DFT results

## cubic TiMnRhCo (110) surface in F-43m, slab thickness = 4.2 Å
DFT (PBEsol) results
magnetic moment per atom: 1.0 μ_B/atom

## tetragonal CoAgCu<sub>4</sub> in P4mm
r2SCAN meta-GGA results
magnetic moment per atom: 0.3 μ_B/atom

## FeRh4ZnSnPb in I-4m2
r2SCAN meta-GGA results
magnetic moment per atom: 0.5 μ_B/atom

## cubic TiMnIrGe (110) surface in F-43m, slab thickness = 4.2 Å
PBEsol+SOC results
remark: doubtful
magnetic moment per atom: 0.4 μ_B/atom

## tetragonal CoAg<sub>2</sub>Al<sub>2</sub> (100) surface in I4mm, slab thickness = 11.8 Å
r²SCAN+rVV10 results
magnetic moment per atom: 0.2 μ_B/atom

## hexagonal NpIrSn (10-10) surface in P-62m, slab thickness = 19.0 Å
DFT-LDA results
magnetic moment per atom: 1.1 μ_B/atom

## orthorhombic PdNi<sub>2</sub> in Immm
DFT (PBEsol) results
magnetic moment per atom: 0.6 μ_B/atom

## tetragonal CrIr<sub>2</sub>Rh (100) surface in I-4m2, slab thickness = 5.6 Å
DFT (PBEsol) results
magnetic moment per atom: 0.5 μ_B/atom